Computed values

r²SCAN+rVV10//rev-vdW-DF2 gives HF_ads → F_ads + H_ads on the (111) surface of iridium (remark: the same calculation in rev-vdW-DF2 missed its lab check) an activation barrier from the adsorbed reactant of 0.44 eV and an energy of the transition state relative to the gas-phase reactant of 0.22 eV.
B2GP-PLYP-D3(BJ)//ωB97X-D3(BJ) gives gaseous Al(OEt) (name: ethoxoaluminium) (remark: not checked against measurements) a vertical ionization energy of 8.66 eV and an adiabatic ionization energy of 8.52 eV.
r²SCAN-D4//ωB97X-D3(BJ) gives gaseous Co(NO) (name: nitrosylcobalt) (remark: not checked against measurements; a ground state's spin is unsure; lacks the spin-orbit correction; a species has a lower electronic state than the one used) a vertical electron affinity of 0.81 eV.
ωB97M(2)//PBE0-D3(BJ) predicts that the gas-phase reaction Al(OiPr)3 + NH3 → Al(NH2)(OiPr)2 + iPrOH (remark: not checked against measurements) has a reaction enthalpy at 298 K of 47.5 kJ/mol.
rev-vdW-DF2 with HSE06 band edges predicts that a Ca substitutional on Ta in B-ditantalum pentoxide (each chemical potential set to the energy per atom of the pure element) (remark: not checked against measurements) has a formation energy with Fermi level in mid gap of 4.00 eV and a most stable charge with Fermi level in mid gap of -3 e.
CCSD(T)//ωB97X-D3(BJ) predicts that the gas-phase electron-impact dissociative ionization e + BF(OH)<sub>2</sub> → B(OH)<sub>2</sub>⁺ + F + 2e (remark: not checked against measurements) has a thermochemical threshold energy at 0 K of 14.05 eV.
LDA predicts that Pca21-phase HfO<sub>2</sub> in which Ce fills adjacent cation planes normal to a in turn, on 12.5% of the cation sites (σ = 0, Hf<sub>28</sub>Ce<sub>4</sub>O<sub>64</sub> simulation cell, monodomain, direction 1 = longest axis, direction 3 = +P defined from the fluorite structure) (remark: not checked against measurements) has an elastic constant C44 of 91 GPa, an elastic constant C55 of 92 GPa and an elastic constant C66 of 128 GPa.
PBE0-D3(BJ)/SMD//B3LYP-D4 gives the reaction of H<sub>2</sub>O with GeH(OH)(SiH<sub>3</sub>)<sub>2</sub> in water to give GeH(OH)<sub>2</sub>(SiH<sub>3</sub>) and SiH<sub>4</sub> (1 mol dm⁻³ in pure water, undissociated forms, no explicit solvent) (remark: checked against only a few measurements) a Gibbs energy of reaction at 25 °C of -16.0 kJ/mol.